Computed values

When the metathesis reaction Ta(CH3O)5 + AlCl3 → Ta(CH3O)4Cl + Al(CH3O)Cl2 in the gas phase is calculated with PBE0-D3(BJ)//ωB97X-D3(BJ) (remark: not checked against measurements), the singlet TS enthalpy at 298 K with respect to the isolated reactants (step 1 of 2) is -161.4 kJ/mol.
When the exchange reaction WH$_{3}$Cl$_{2}$(g) + AlH$_{3}$(g) → WH$_{4}$Cl(g) + AlH$_{2}$Cl(g) is calculated with ωB97M-V//ωB97X-D3(BJ) (remark: not checked against measurements; one step's saddle wasn't found in DFT; part of the path wasn't followed, so the barrier may be higher; strong spin-orbit coupling is left out), the transition-state enthalpy at 298 K relative to the separated reactants, doublet path, step 1 of 2 is -137.5 kJ/mol.
When the gas-phase ligand exchange Ir(cod)Cp + AlH3 → IrH(cod) + AlH2Cp (cod: 1,5-cyclooctadiene) is calculated with ωB97M-V//ωB97X-D3(BJ) (remark: not checked against measurements; one step's saddle wasn't found in DFT), the singlet TS enthalpy at 298 K with respect to the isolated reactants (step 1 of 2) is 29.6 kJ/mol.
We ran r2SCAN-D4//ωB97X-D3(BJ) on the exchange reaction WH(O)F$_{3}$(g) + BH$_{3}$(g) → WH$_{2}$(O)F$_{2}$(g) + BH$_{2}$F(g) (remark: not checked against measurements) and found that its singlet TS enthalpy at 298 K with respect to the isolated reactants (step 2 of 2) is -36.4 kJ/mol.